First-principles data

Compound & System & Theory & Surface deformation energy [eV] & E(adsorbate in adsorbed geometry) − E(relaxed free adsorbate) [eV] & ΔE_int of the deformed adsorbate and slab [eV] & Nonlocal dispersion component of E_ads [eV] \\
\hline
SiMe2(NMe2)2 adsorbed on bare Rh(111) & molecularly adsorbed at 1.01 per nm² & r2SCAN+rVV10 & 0.23 & 0.73 & -3.08 & -1.04 \\